First-principles data

r²SCAN run on Cu3Ni2Pt [R-3m], (0001) slab, 12.5 Å thick layer finished: density of states within about 0.2 eV of the Fermi level = 0.616 states/eV per atom, largest spin moment on one atom = 0.759 μB
r²SCAN run on Lu12AsPS8 [Amm2] finished: density = 9.123 g/cm³, mean distance to the nearest neighbour = 2.655 Å, lattice constant a = 19.29 Å, lattice constant b = 3.755 Å, lattice constant c = 12.37 Å, mean distance from As to its 8 nearest neighbours = 2.957 Å
r²SCAN run on C49 HfGe2, (110) slab, 14.7 Å thick layer finished: work function = 3.37 eV
PBEsol+DMFT run on chalcopyrite-type SnZnSb2, niobium substituting for tin (Nb_Sn), sublattice concentration 1/8 finished: largest lasting moment of a d shell in the paramagnet = 1.112 μB, largest instantaneous moment of a d shell = 1.988 μB
TASK run on MgB4 [Pnma], ruthenium substituting for magnesium (Ru_Mg), sublattice concentration 1/8 (remark: doubtful: the moment doesn't fit the electron count, so bands are partly filled on this k-mesh) finished: net spin moment of the cell = 0.905 μB, largest spin moment on one atom = 0.814 μB
r²SCAN run on CuPdV3 [I4mm], neutral copper monovacancy (v_Cu), 25 atoms/cell finished: mean outward shift of the defect site's first shell of neighbours = -0.040 Å, largest shift of a host atom = 0.135 Å
HISS+SOC run on TaWVC3 [P3m1], (11-20) slab, 6.1 Å thick layer finished: work function = 4.52 eV
r2SCAN+rVV10 run on IrRh2CoAl4 [R-3m], (11-20) surface, 6.2 Å film finished: net moment = 0.14 μB/atom